Calculated properties

According to MACE-MPA-0 (machine-learned potential), Hf4Fe3Pt in P4/mmm has a B0 of 134 GPa.
At the PBEsol level, Mo2FeGaN in P4/mmm shows a B0 of 255 GPa.
According to r2SCAN, ScPt5As in P4/mmm (on the lattice of ScPt5P) has a B0 of 257 GPa.
According to PBEsol, Pd6Au5Ag in P2/m has a B0 of 185 GPa.
At the PBEsol level, LaLi5 in F-43m shows a B0 of 18 GPa.
At the HSE06 level, CsRbAgBi in Ama2 shows a B0 of 13 GPa.
At the Stillinger-Weber (force field) level, Zn3STe2 in Imm2 shows a B0 of 84 GPa.
According to EAM (force field), TaCo7 in Fm-3m has a B0 of 184 GPa.